| Compound | Symmetry | Case | Method | Remark | Result |
|---|---|---|---|---|---|
| ordered In₀.₅Al₀.₅S | C2/c | - | HSE06 hybrid DFT | - | calculated band gap 2.3 eV |
| La₃AcSi₄O₁₃ | P1̄ | - | r2SCAN meta-GGA | - | ρ 5.44 g/cm3; energy relative to competing phases 58 meV/atom; cohesive energy per atom 6.75 eV per atom |
| Ta₂GeB₂ | Pmmn | (001) slab | r2SCAN meta-GGA | - | surface formation energy 0.9 J/m² |
| La2WO6 | P321 | - | r2SCAN+U | - | total magnetic moment per atom 0.0 Bohr magnetons per atom |
| Sc₂ZnSbBr | R3̄m | no spin | r2SCAN meta-GGA | - | ρ 4.83 g/cm3; total DOS at the Fermi energy 0.362 per eV per atom |
| cesium copper tin oxide (CsCuSnO₃) | Cmcm | - | HSE06 hybrid DFT | - | calculated band gap 1.8 eV |
| double perovskite Sr₂CdWO₆ | P2₁/c | - | r2SCAN meta-GGA | - | enthalpy of formation -2.6 eV per atom |
| tin(II) tungstate (SnWO₄) | P2₁/c | - | r2SCAN meta-GGA | - | ρ 6.94 g/cm3; cohesive energy per atom 5.76 eV per atom |
| Ba₂FeO₃I | P4/nmm | - | harmonic phonons (r2SCAN+rVV10, with PBEsol+U's Born charges) | - | frequency of the lowest-lying optic mode at the Brillouin-zone centre (r²SCAN, imaginary taken as negative) 30 cm-1; r2SCAN maximum zone-center phonon frequency without the nonanalytic correction 607 cm-1; min. cell-doubling phonon freq. (r2SCAN, imaginary as negative) 13 cm-1; frequency of the leading phonon instability in r²SCAN (negative, 0 if no mode is unstable) 0 cm-1; highest lattice vibrational frequency from the r2SCAN meta-GGA 643 cm-1; average phonon frequency (r2SCAN) 220 cm-1 |
| dysprosium scandium gallium oxide (Dy₃Sc₂Ga₃O₁₂) | P1 | - | r2SCAN meta-GGA | 4f moments left out | total magnetic moment per atom 0.0 Bohr magnetons per atom |
| Ti2TaNbC4 | P63mc | - | r2SCAN meta-GGA | - | B0 284 GPa |
| intermetallic CoPt₂ | I4/mmm | (001) slab, slab: large | RPBE | - | DFT (RPBE) adsorption energy for H* -0.23 eV; RPBE-calculated adsorption energy E_ads for CO -1.17 eV; RPBE adsorption energy of H relative to that of CO 0.93 eV |
| copper magnesium aluminum selenide (CuMg₂AlSe₄) | Pmn2₁ | (110) slab, atoms: as cut, against: water | r2SCAN+rVV10 | - | E_vac − E_VBM (semilocal DFT) 4.79 eV; semilocal EA 2.76 eV |
| zinc cobalt vanadium oxide (ZnCoVO₄) | Imma | - | r2SCAN+U | - | B0 181 GPa |
| lithium strontium aluminum oxide (Li₃SrAlO₄) | P1̄ | - | r2SCAN meta-GGA | - | total magnetic moment per atom 0.0 Bohr magnetons per atom |
| magnesium beryllium oxide (MgBe₃O₄) | I4̄2m | (102) slab | r2SCAN meta-GGA | - | E_vac − E_VBM 6.5 eV |